Compound & Symmetry & Case & Method & Remark & Result \\
\hline
CoPS & Pmn21 & -1% uniaxial strain along [100] & HSE06 & - & lowest Γ-point phonon frequency excluding acoustic modes (imaginary reported as negative) 205.6 1/cm \\
NiCuTe & F-43m, #216 & (001) biaxial strain, ε = -2% & LDA & - & N(E) within ~0.2 eV of E$_{F}$ 0.500 states/eV per atom; mean carrier speed at the Fermi energy 5.932 10⁵ m/s; strain energy 4.109 meV/atom; average in-plane stress (tensile positive) -1.793 GPa \\
MgZn$_{3}$TeSe$_{3}$ & Pm, #6 & - & HSE06 & - & calculated minimum vertical band gap 2.118 eV \\
CsIO$_{3}$ (cesium iodate) & R3m, #160 & - & GGA-PBEsol & - & lowest Γ-point phonon frequency excluding acoustic modes (imaginary reported as negative) 78.54 1/cm; average ε$_{∞}$ 3.699; long-wavelength index of refraction (isotropic average) 1.923; optical anisotropy Δn (n$_{e}$ − n$_{o}$) -0.133 \\
C49 titanium disilicide & Cmcm, #63 & - & GGA-PBEsol & - & N(E) within ~0.2 eV of E$_{F}$ 0.262 states/eV per atom \\
VMo$_{3}$N$_{4}$ & P-3m1, #164 & - & GGA-PBEsol & - & N(E) within ~0.2 eV of E$_{F}$ 0.419 states/eV per atom; modulus of rigidity (Hill average) 238.4 GPa; VRH-averaged elastic modulus E 589.8 GPa; stiffness matrix element C11 646.9 GPa; stiffness matrix element C12 208.8 GPa; stiffness matrix element C13 216.8 GPa \\
RbKAlF$_{5}$ & Pmmm, #47 & - & vdW-DF3-opt2 & without LO-TO splitting & highest phonon wavenumber at q = 0 (without LO–TO splitting) 610 1/cm \\
Zn$_{4}$Si & I-42m, #121 & in the Au$_{4}$Si lattice & GGA-PBEsol & - & ρ$_{0}$ × λ (∥ c) 7.170 10⁻¹⁶ Ω m² \\